1. a-SiO2 terminated by OH at an areal density of 4.1 nm⁻², band of the umbrella of CH3 bonded to C (mixed with the wag of CH2 bonded to C and N; 2 modes per cell) at the reacting site before the step (O)2Hf(NEtMe)2* + H2O → (O)2Hf(NEtMe)(OH)* + HNEtMe (earlier: Hf(NEtMe)4 binds at O-H and loses NEtMe as HNEtMe, then the grafted group loses NEtMe as HNEtMe to another O-H), cell area 1.5 nm²: rev-vdW-DF2 (remark: such values missed their lab check in r2SCAN+rVV10; one small patch, and a learned potential made the glass) intensity-weighted band center in the harmonic approximation 1354 cm-1